| Formula | System | Functional | Remark | Oxygen-17 quadrupolar coupling C_Q [MHz] |
|---|---|---|---|---|
| InGaZnO4 in a low-density amorphous state at 5.53 g/cm³ | O atom (bonded to 2 In and 2 Zn at 1.92 to 2.30 Å), quenched structure 8, no defects | r2SCAN with semicore states | such values missed their lab check; a learned potential made the glass | 2.40 |
| non-crystalline In-Zn oxide of metal composition In:Zn = 1:3 | O atom (bonded to 1 In and 3 Zn; 2.66 Å from the defect) at interstitial H (charge +1; as a hydroxyl; nearest metals Zn at 2.3 Å, Zn at 2.4 Å, Zn at 2.5 Å, Zn at 2.6 Å and Zn at 2.7 Å) | HSE06 on r2SCAN geometries | such values missed their lab check; a learned potential made the glass | -1.53 |